transition-state theory on PBEsol predicts that an isolated Bi adatom at the A-type step (square microfacet) of Pt(111) (remark: the same calculation in r2SCAN+rVV10 missed its lab check on barriers) has a per-path rate constant for hopping along the foot of the step at 25 °C of 1500 s⁻¹, a per-path rate constant for hopping along the foot of the step at 100 °C of 100000 s⁻¹, a per-path rate constant for hopping along the foot of the step at 250 °C of 1.3e+07 s⁻¹ and a per-path rate constant for hopping along the foot of the step at 400 °C of 1.8e+08 s⁻¹.
transition-state theory on r2SCAN+rVV10 gives an isolated In adatom at the B-type step (triangular microfacet) on Cu(111) (remark: this method missed its lab check on barriers) a per-path rate constant for hopping along the foot of the step at 25 °C of 1.2e+08 s⁻¹, a per-path rate constant for hopping along the foot of the step at 100 °C of 8.2e+08 s⁻¹, a per-path rate constant for hopping along the foot of the step at 250 °C of 7.3e+09 s⁻¹ and a per-path rate constant for hopping along the foot of the step at 400 °C of 2.4e+10 s⁻¹.
transition-state theory on r2SCAN+rVV10 with PBEsol's prefactor predicts that a lone Hf adatom at an A-type step edge on the Hf(0001) surface (remark: this method missed its lab check on barriers; the slab's magnetism may be an artefact) has a per-path rate constant for hopping along the foot of the step at 25 °C of 4.0 s⁻¹, a per-path rate constant for hopping along the foot of the step at 100 °C of 940 s⁻¹, a per-path rate constant for hopping along the foot of the step at 250 °C of 470000 s⁻¹ and a per-path rate constant for hopping along the foot of the step at 400 °C of 1.5e+07 s⁻¹.